Simulation summary

When the band of the bend of OH bonded to Si (mixed with the Si-O stretch of OH bonded to Si; motion of the slab's own bonds; the lower in wavenumber of 2 such; 4 modes per cell) at the reacting site before the step O-MoOCl3* + NH3 → O-MoOCl2(NH2)* + HCl (earlier: MoOCl4 binds at O-H and loses Cl as HCl) on SiO2(101) (α-cristobalite, 4.9 single silanols/nm²) (A_cell = 1.6 nm²) is calculated with rev-vdW-DF2 (remark: such values missed their lab check in r2SCAN+rVV10), the harmonic wavenumber (intensity-weighted mean) is 872 cm-1.